Crystal	System	Theory	Remark	Result
bare rutile SnO2(110)	ordered monolayer of the phosphonic acid C6H2F5O3P (R-PO(OH)2 → RPO3H* + H*, R = pentafluorophenyl, H* on a surface anion), 2.33 molecules per nm², 1 per cell	rev-vdW-DF2	this kind of calculation missed its lab check; sensitive to the slab's thickness; such changes were mostly too negative; protons moved, so the layer isn't quite the equation's product	coating-induced work function change Δφ from the vacuum level shift under flat-band conditions -0.03 eV
bare Ta(110) substrate	ordered monolayer of the alkyne C14H26 (R-C≡CH → RCC* + ½ H2, R = dodecyl), 3.72 × 10¹⁴ molecules/cm², 2 per cell	optB88-vdW on rev-vdW-DF2 geometries	this kind of calculation missed its lab check; such changes were mostly too negative; noisy by about 0.05 eV	work function change upon coating -0.97 eV
pristine (10-10) face of AlN	ordered monolayer of the phosphonic acid C6H2F5O3P (R-PO(OH)2 → RPO3H* + H*, R = pentafluorophenyl, H* on a surface anion), 3.24 × 10¹⁴ molecules/cm², 2 per cell	rev-vdW-DF2	this kind of calculation missed its lab check; such changes were mostly too negative; protons moved, so the layer isn't quite the equation's product	coating-induced work function change Δφ from the vacuum level shift under flat-band conditions 2.29 eV
bare GeO<sub>2</sub>(110) in the rutile structure	ordered monolayer of the thiol C6H6S (R-SH → RS* + H*, R = phenyl, H* on a surface anion), 4.2 × 10¹⁴ molecules/cm², 3 per cell	BEEF-vdW on rev-vdW-DF2 geometries	this kind of calculation missed its lab check; sensitive to the slab's thickness; such changes were mostly too negative; not every molecule is bonded to the surface; protons moved, so the layer isn't quite the equation's product	coating-induced work function change Δφ from the vacuum level shift under flat-band conditions -1.45 eV
bare ZnO(10-10) in the wurtzite structure	ordered monolayer of the carboxylic acid C12H25NO2 (R-COOH → RCOO* + H*, R = 11-aminoundecyl, H* on a surface anion), 4.47 × 10¹⁴ molecules/cm², 3 per cell	BEEF-vdW on rev-vdW-DF2 geometries	this kind of calculation missed its lab check; such changes were mostly too negative	coating-induced work function change Δφ from the vacuum level shift under flat-band conditions -0.91 eV
bare monoclinic HfO2(001)	ordered monolayer of the phosphonic acid C6H2F5O3P (R-PO(OH)2 → RPO3H* + H*, R = pentafluorophenyl, H* on a surface anion), 1.9 molecules per nm², 1 per cell	optB88-vdW on rev-vdW-DF2 geometries	this kind of calculation missed its lab check; such changes were mostly too negative; the surface may rebuild to a lower form; protons moved, so the layer isn't quite the equation's product; includes a rearrangement of the surface; the reference surface relaxed to a lower form	coating-induced work function change Δφ from the vacuum level shift under flat-band conditions -1.20 eV